crystal; space group; case; method; remark; result
LiCu3S2; P1, No. 1; -; r2SCAN; -; net magnetic moment μ 0.00 μB per atom
LiPb3; Pm-3m, No. 221; -; r2SCAN; -; formation energy -0.15 eV/atom
ZnMnI4; P-42c, No. 112; -; r²SCAN+U+rVV10; the magnetic order is undecided; "maximum local magnetic moment 4.52 μB; saturation magnetisation μ_0M_s 0.00 T; energy gain of the FM state over the most stable alternative spin configuration -0.5 meV per magnetic atom"
FeCo3; Fm-3m, No. 225; double counting: fixed, kelvin: 600; PBEsol+DMFT at 600 K with a fixed double counting, paramagnetic; -; "DMFT gap in the paramagnetic phase 0.0 eV; maximum persistent local magnetic moment along one axis in the paramagnetic state (DMFT) 2.3 μB; largest DMFT instantaneous local moment m_inst along the spin quantisation axis 2.63 μB"